compound & space group & case & theory & V/N [Å³/atom] \\
\hline
BaV$_5$O$_8$ & P4/m, no. 83 & - & r2SCAN & 10.7 \\
LiAg$_2$TaSe$_4$ & P-42m, no. 111 & - & r2SCAN & 30.1 \\
Pd2Zn & Pnma & - & PBEsol & 14.1 \\
Y$_3$Sc$_2$AlN$_6$ & Pmm2, no. 25 & - & r2SCAN & 12.6 \\
hexagonal ZnTiO$_3$ & - & +3% biaxial strain in the (0001) plane & rigid-ion Morse (force field) & 10.8 \\
SnTe$_3$ & P4/nmm, no. 129 & - & mBEEF & 31.2 \\
Cu$_2$MnHfS$_4$ & I-42m, no. 121 & +1% biaxial strain in the (010) plane & PBEsol & 19.5 \\
Cd3WN4 & I-42m & - & HSE12s & 15.2 \\